First-principles data

r²SCAN+D4 run on GaPBr4Cl4 (I-4) finished: ΔH_f = -0.9 eV atom⁻¹
r²SCAN run on NaPd3H4 (Cmmm) finished: ΔH_f = -0.1 eV atom⁻¹
r²SCAN+rVV10 run on ordered CsBr0.5Cl2.5 (P2_1/m) finished: ΔH_f = -1.3 eV atom⁻¹
r²SCAN run on Tc2Os6IrC (P3m1) finished: ΔH_f = 0.0 eV atom⁻¹
r²SCAN run on RaBaSn2O6 (Fm-3m) finished: ΔH_f = -2.4 eV atom⁻¹
r²SCAN run on cubic perovskite PbGeO3 finished: ΔH_f = -1.5 eV atom⁻¹
r²SCAN+rVV10 run on CsIn2As2 (I4/mmm) finished: ΔH_f = -0.4 eV atom⁻¹
r²SCAN run on Zn2GaSbO6 (R3) finished: ΔH_f = -1.7 eV atom⁻¹
r²SCAN run on PbAcTe (I4/mmm) finished: ΔH_f = -1.2 eV atom⁻¹
r²SCAN+rVV10 run on NbZnSb (P4/nmm) finished: ΔH_f = 0.0 eV atom⁻¹
r²SCAN+rVV10 run on Ba3Ta2S8 (P2/m) finished: ΔH_f = -1.8 eV atom⁻¹
r²SCAN run on GePoO4 (P2/c) finished: ΔH_f = -1.4 eV atom⁻¹
r²SCAN run on Cu2O (Pn-3m) finished: ΔH_f = -0.5 eV atom⁻¹ [experimental value: formation enthalpy -170.7 kJ/mol (298 K)]
rev-vdW-DF2 run on SbAsTe3 (P-3m1) finished: ΔH_f = 0.0 eV atom⁻¹
r²SCAN+rVV10 run on CsBaAs (P4/nmm) finished: ΔH_f = -1.0 eV atom⁻¹
r²SCAN run on YCoH3 (Pm-3m) finished: ΔH_f = -0.4 eV atom⁻¹
r²SCAN run on CsTlTi2O5 (Cm) finished: ΔH_f = -2.7 eV atom⁻¹
r²SCAN run on Cs2MgBr4 (Pnma) finished: ΔH_f = -1.9 eV atom⁻¹
r²SCAN+D4 run on Ge2As2Te (Cc) finished: ΔH_f = 0.0 eV atom⁻¹
r²SCAN run on Ba2CeZrO6 (C2/m) finished: ΔH_f = -3.5 eV atom⁻¹
r²SCAN run on CsScSn (P6_3/mmc) finished: ΔH_f = -0.1 eV atom⁻¹
r²SCAN run on Sc(CN2)F (Pmmm) finished: ΔH_f = -1.7 eV atom⁻¹
r²SCAN run on Pd2AuBi (Fm-3m) finished: ΔH_f = -0.2 eV atom⁻¹
r²SCAN run on LiBaIrH6 (R3m) finished: ΔH_f = -0.6 eV atom⁻¹
r²SCAN+rVV10 run on ordered LiBr0.75Cl0.25 (Pm-3m) finished: ΔH_f = -1.8 eV atom⁻¹
r²SCAN run on InNbWO6 (Imma) finished: ΔH_f = -2.3 eV atom⁻¹
r²SCAN run on YNi2RhPt2 (Cmmm) finished: ΔH_f = -0.6 eV atom⁻¹
r²SCAN+rVV10 run on HgPd2Se3 (P-3m1) finished: ΔH_f = -0.4 eV atom⁻¹
r²SCAN run on elpasolite Rb2KCoF6 finished: ΔH_f = -2.8 eV atom⁻¹
r²SCAN run on Si (Ia-3) finished: ΔH_f = 0.2 eV atom⁻¹
r²SCAN+rVV10 run on YAgTe2 (P-42_1m) finished: ΔH_f = -1.1 eV atom⁻¹
r²SCAN run on Cs2CrCl6 (I4/mmm) finished: ΔH_f = -1.8 eV atom⁻¹